{"compound": "NH₂ on a GaN(0001) slab with 75% as many Cl as top Ga atoms", "system": "molecular adsorption, coverage 0.95 nm⁻²", "method": "RPBE-D3//r²SCAN+rVV10", "remark": "not checked against measurements; distant slab atoms move, so it may depend on the cell's size; the slab has an unscreened polarization field", "adsorption energy (negative if bound) [eV]": -1.45}
{"compound": "ditantalum nitride", "space_group": "#162", "system": "vacancy-mediated La diffusion, occupying the Ta lattice site, associated with a missing Ta atom", "method": "optB86b-vdW on r²SCAN geometries", "remark": "not checked against measurements; activation energies built on it missed their lab check", "migration barrier (within the (001) plane) [eV]": 4.27, "upper bound on the migration barrier (in all three dimensions) [eV]": 4.56, "top of the highest hop in which the guest moves (above the lowest guest-vacancy pair) [eV]": 4.27}
{"compound": "surface obtained by adding 4.7 HF units per nm² to clean Ge(100) with p(2×2) dimer buckling", "system": "recoil ejection of F from the surface, outermost F coordinated to 1 Ge of the surface, one run after a 5.554 eV kick straight out along the normal, lateral cell area 1.28 nm², 0 K", "method": "r²SCAN molecular dynamics", "gain in potential energy (at 7.55 fs) [eV]": 1.48, "gain in potential energy (at 16.39 fs) [eV]": 2.89, "gain in potential energy (at 26.89 fs) [eV]": 3.73, "gain in potential energy (at 40.39 fs) [eV]": 4.21, "gain in potential energy (at 55.39 fs) [eV]": 4.46}
{"compound": "zinc adatom on titanium (0001)", "method": "PBEsol", "remark": "the same calculation in r2SCAN+rVV10 missed its lab check on barriers; the program warned about an electronic state", "hopping diffusion barrier in the easiest direction [eV]": 0.087}
{"compound": "the reaction N2H4* → 2 NH2* on Ir(211) precovered with 1.6 hfac per nm²", "system": "1.82 nm² cell, hfac: hexafluoroacetylacetonate", "method": "rev-vdW-DF2", "remark": "not checked against measurements", "reaction energy (each species adsorbed separately) [eV]": -1.88}
{"compound": "Si dangling bond backed by Si_2O, with added CH₃, in the interface region of HfO₂ on a Si(001) substrate", "system": "0.5 Å deep in Si, interface 1, top HfO₂/Si(001) interface", "method": "HSE06", "remark": "one site in one model; shallow levels aren't counted; a lower structure may be missing", "stable charge across the gap of Si [e]": 0.00}
{"compound": "solid V(S2CNEt2)2O", "system": "molecular crystal, space group P21/c, 4 formula units per primitive cell", "method": "rev-vdW-DF2", "density [g/cm³]": 1.515, "lattice constant along the unique axis [Å]": 13.850}
{"compound": "neutral complex [Cd(H₂PO₄)₂(H₂O)₄] in water", "system": "octahedral, singlet, ligand bound by 2 phosphoryl O, protonated at phosphoryl O ×4; ligand, in any protonation state: phosphate", "method": "B3LYP-D4/C-PCM with 12 explicit outer waters", "mean bond length from Cd to the ligand's phosphoryl O [Å]": 2.333, "mean bond length from Cd to water [Å]": 2.351, "number of hydrogen bonds donated to the outer waters": 8, "number of hydrogen bonds accepted from the outer waters": 8}
{"compound": "iridium monosilicide", "space_group": "#62", "system": "vacancy-mediated Y diffusion, Ir-site species + V_Ir pair, cell setting with b < a < c", "method": "optB86b-vdW on r²SCAN geometries", "remark": "not checked against measurements; the whole cell distorts, so it may depend on the cell's size; an upper bound; activation energies built on it missed their lab check", "migration barrier (along [010]) [eV]": 2.38, "upper bound on the migration barrier (within the (001) plane) [eV]": 3.13, "upper bound on the migration barrier (in all three dimensions) [eV]": 3.16}
{"compound": "periodic (111) heterostructure of alternating SrZrO₃ and BaZrO₃ perovskite layers", "system": "layers 2 and 2 cation planes thick, unstressed P1̄ cell, pseudo-cubic axes ordered a ≤ b ≤ c", "method": "r²SCAN+rVV10", "remark": "this method missed its lab check", "soft-mode frequency along a [cm-1]": 131, "soft-mode frequency along b [cm-1]": 76, "soft-mode frequency along c [cm-1]": 76, "soft-mode share of the ionic permittivity along a": 0.24, "soft-mode share of the ionic permittivity along b": 0.19, "soft-mode share of the ionic permittivity along c": 0.17}
{"compound": "Ta₄N₅", "space_group": "#87", "system": "Zrᵢ migration", "method": "PBEsol on r²SCAN geometries", "remark": "not checked against measurements", "migration barrier (in all three dimensions) [eV]": 5.80, "solution energy at the highest saddle (against bulk Zr) [eV]": 4.80}
{"compound": "hafnon (hafnium silicate)", "system": "Si_Hf–Si_Hf pair, charge +2, C1 symmetry, local vibrational mode: the highest of 4 found about its light atoms, in a phonon gap", "method": "r2SCAN", "remark": "its lab check passed, but had no case like this; further local modes may be missing", "isotope shift of the harmonic wavenumber (³⁰Si in place of ²⁸Si at both of the defect's Si) [cm-1]": -4.9}
{"compound": "C-type yttrium oxide", "system": "Al_Y defect, charge -1, spin 1/2, on the Y site with 6 O at a mean 2.28 Å, about C1 symmetry, nucleus: Y with 6 O at 2.22 to 2.47 Å, with the most spin", "method": "HSE06", "net spin on the atom (in its Voronoi cell) [electrons]": 0.205, "net s spin on the atom (in its PAW sphere) [electrons]": 0.014, "net p spin on the atom (in its PAW sphere) [electrons]": 0.027, "net d spin on the atom (in its PAW sphere) [electrons]": 0.097, "net f spin on the atom (in its PAW sphere) [electrons]": 0.003}
{"compound": "Ti-doped Ge (Fd-3m, 3.4×10²⁰ cm⁻³, 0.781 at.% substitutional Ti)", "system": "neutral dopants on a regular lattice, r2SCAN cell of the dopant-free crystal, SOC off, L valley used for the CBM", "method": "TASK on r²SCAN geometries", "remark": "not checked against measurements", "dopant scattering potential for electrons (rms matrix element times cell volume, between states 0.96 Å⁻¹ apart and 0.02 eV from the band edge) [eV Å³]": 87}
{"compound": "bare monoclinic HfO2(-111)", "system": "ligand transfer O* + SiF4 → O-SiF3* + F*, which hands F to a top Hf atom (originally bonded to 6 O), 1.31 nm² cell", "method": "rev-vdW-DF2//r²SCAN+rVV10", "remark": "not checked against measurements", "adsorption energy before reaction (negative if bound) [eV]": -1.61, "reaction energy (from the separated reactants to the product) [eV]": -1.64, "reaction energy (from the separated reactants to the product, at the best site found) [eV]": -1.78}
{"compound": "an O vacancy with added F near the interface of SiO2 on the polar faces of Al0.25Ga0.75N", "system": "1.0 Å into the amorphous SiO2 from interface 1, the metal face, (0001), of Al0.25Ga0.75N against SiO2", "method": "HISS", "remark": "one site in one model; shallow levels aren't counted", "stable charge with the Fermi level at the VBM of Al0.25Ga0.75N [e]": 1, "stable charge with the Fermi level at the CBM of Al0.25Ga0.75N [e]": -1}
{"compound": "TiSi(210) slab with one Sc atom substituted at the Ti site 0.4 Å below its Si/Ti-terminated surface", "system": "cell axes ordered b < c < a", "method": "rev-vdW-DF2", "height of Sc above the clean surface's top atoms [Å]": -0.13, "displacement of Sc from the lattice site [Å]": 0.29, "distance from Sc to the nearest Si [Å]": 2.61, "distance from Sc to the nearest Ti [Å]": 3.25, "Bader charge of Sc [e]": 1.34, "largest displacement of a host atom [Å]": 0.11}
{"compound": "gaseous ZrH3(SH)", "system": "name: trihydrido(sulfanyl)zirconium", "method": "binary-encounter-Bethe (BEB) theory on G0W0 levels//ωB97X-D3(BJ)", "remark": "not checked against measurements", "peak total electron-impact ionization cross section [Å²]": 10.7, "electron energy at the peak of the ionization cross section [eV]": 60}
{"compound": "a-Ga-Zn-O (cation ratio Ga:Zn = 2:1)", "system": "O atom (neighbours Ga at 1.90 Å (which has 4 O), Ga at 1.91 Å (5 O), Ga at 1.94 Å (3 O); 3.02 Å from the defect) at an O vacancy holding one H (charge 0; as H on metal; the missing O was bonded to 2 Ga and 2 Zn; nearest metals Zn at 1.9 Å, Ga at 2.0 Å, Zn at 2.4 Å, Ga at 2.4 Å and Zn at 3.4 Å)", "method": "r2SCAN", "remark": "a learned potential made the glass; it may ionize in a larger cell; this form is never the stable one in HSE06", "net s spin on the atom (in its PAW sphere) [electrons]": 0.011, "net p spin on the atom (in its PAW sphere) [electrons]": 0.039}
{"compound": "zincblende zinc selenide", "space_group": "#216", "system": "V_Zn–N_Se pair, trigonal C_3v center, charge q = -2", "method": "HSE06 at r²SCAN's lattice", "mean distance from N to 3 Zn neighbours (for the defect's N, 64-site cell, one k-point) [Å]": 1.965}
{"compound": "OH⁻ attack on an InF₂(H₂O)-OIn(OH)₂(H₂O) cluster representing In₂O₃ with In–O bond rupture in aqueous medium", "system": "explicit solvation by 3 extra waters, 1 molar etchant, hydrolytic mechanism", "method": "ωB97M-V/SMD//B3LYP-D4", "remark": "this method missed its lab check; the metal has fewer neighbors than in many solids, so may react far more easily than its film; the metal may hold too few waters; ωB97M-V's barriers on metals are below measured ones; forms with a further bridge, which can be much lower, were left out", "gas-phase electronic part of the Gibbs energy barrier at 25 °C [kJ/mol]": 38.5, "continuum solvation part of the Gibbs energy barrier at 25 °C [kJ/mol]": -2.6, "zero-point part of the Gibbs energy barrier at 25 °C [kJ/mol]": -4.0, "thermal enthalpy part of the Gibbs energy barrier at 25 °C [kJ/mol]": -0.7, "entropic (-TΔS) part of the Gibbs energy barrier at 25 °C [kJ/mol]": 0.5}
{"compound": "vapor-phase elimination of atomic Cl from ZrCl₄(PH₃) to give ZrCl₃(PH₃)", "method": "CCSD(T)//ωB97X-D3(BJ)", "remark": "not checked against measurements", "bond dissociation energy at 0 K [eV]": 4.72}
{"compound": "GeSe₂ glass", "system": "one H2O molecule, lowest-energy interstitial site of one cell, centre 2.98 Å from the nearest pristine host atom, shortest contact with the host H···Se 2.59 Å", "method": "r²SCAN+rVV10", "remark": "not checked against measurements; a learned potential made the glass", "solution energy (from the free gas, negative if bound) [eV]": -0.51, "zero-point correction to the solution energy [eV]": 0.06}
{"compound": "HCOOH* → HCO* + OH* on Rh(111) precovered with 9.9 F atoms/nm²", "system": "in-plane cell area 1.01 nm²", "method": "optB88-vdW//rev-vdW-DF2", "remark": "not checked against measurements", "reaction energy (each species adsorbed separately) [eV]": 1.13}
{"compound": "Si(100)-(2×1) with the dangling bond of every dimer atom saturated by one F", "system": "surface F atom (bonded to Si, and to Al of the adsorbate; 0.1 Å above the adsorbate-free surface's top heavy atom) beside reacted AlEt3 (split into C4H10AlF (with F from the slab, on F) and C2H5 (on Si)), adsorbate coverage of 0.85 per nm²", "method": "r²SCAN+rVV10", "remark": "other products may be lower", "bond length F-Si [Å]": 1.68, "bond length F-Al (to the adsorbate) [Å]": 2.03}
{"compound": "the gas-phase dissociative ionization e⁻ + B(CF3)2 → B(CF3) + CF3⁺ + 2 e⁻", "method": "CCSD(T)//ωB97X-D3(BJ)", "remark": "not checked against measurements", "thermochemical threshold energy at 0 K [eV]": 12.15}
{"compound": "vanadium nitride", "space_group": "#187", "system": "vacancy-mediated Rh diffusion, occupying the N lattice site, associated with a missing N atom", "method": "RPBE on r²SCAN geometries", "remark": "the same calculation in r2SCAN missed its lab check; may not be converged with the cell's size; an upper bound", "activation energy of diffusion at a fixed vacancy concentration [eV]": 2.21}
{"compound": "reaction Al(CH3CH(CH2)CH3)3* → Al(CH3CH(CH2)CH3)2* + CH3CH(CH2)CH3* on Al/Ni-terminated NiAl(110) precovered with 1.2 iPr-amd per nm²", "system": "1.64 nm² cell, iPr-amd: N,N'-diisopropylacetamidinate", "method": "RPBE//rev-vdW-DF2", "remark": "getting through the layer probably has a higher barrier", "energy of the transition state relative to the gas-phase reactant [eV]": 2.93}
{"compound": "w-aluminum nitride", "system": "Sc_Al–C_N pair, charge 0, spin 1/2, about C3v symmetry, nucleus: N with 4 Al at 1.90 to 1.93 Å, 5.13 Å from the atom with the most spin", "method": "HSE06", "isotropic ¹⁴N hyperfine coupling a [MHz]": 0.35, "axial ¹⁴N hyperfine coupling b (A∥ = a + 2b) [MHz]": 0.22, "quadrupole coupling eQVzz/h of ¹⁴N [MHz]": 0.30, "field-gradient asymmetry η": 0.00, "net spin on the atom (in its Voronoi cell) [electrons]": 0.003, "net p spin on the atom (in its PAW sphere) [electrons]": 0.002}
{"compound": "reaction HfCpCl3(g) + 5/9 Si3H8(g) → HfSi(s) + 5/9 CpH(g) + 2/3 SiCl2(g) + 10/9 C2H4(g) + 5/3 HCl(g)", "method": "optB88-vdW//rev-vdW-DF2", "remark": "this method missed its lab check, putting depositions too far uphill", "electronic reaction energy [eV]": 3.80, "reaction free energy with each gas at 1 bar (200 °C) [eV]": 2.33, "reaction free energy with each gas at 1 bar (300 °C) [eV]": 2.02, "reaction free energy with each gas at 1 bar (400 °C) [eV]": 1.71}
{"compound": "a-In-Ga-O (cation ratio In:Ga = 3:1)", "system": "O atom (bonded to 2 In and 1 Ga at 1.89 to 2.21 Å), defect-free, melt-quenched sample 6", "method": "r2SCAN", "remark": "such values missed their lab check; a learned potential made the glass", "quadrupole coupling C_Q of ¹⁷O [MHz]": 4.04, "field-gradient asymmetry η": 0.61}
{"compound": "bare cubic TaN(100), distorted", "system": "surface N atom (bonded to 2 Ta, and to C of the adsorbate; 0.8 Å above the adsorbate-free surface's top heavy atom) beside reacted CF (split into C (on N and Ta) and F (on Ta)), coverage 0.65 per nm²", "method": "PBEsol ΔSCF on r²SCAN+rVV10 geometries", "remark": "its lab check passed, but had no case like this; the thin slab distorts; the surface is metastable, as it has a lower form; the slab is probably too thin, so it may be 0.4 eV off; other products may be lower", "core-level N 1s binding energy (from the Fermi level, calibrated to one measured line) [eV]": 397.48, "core-level N 1s binding-energy shift (relative to the substrate's own line) [eV]": -1.16}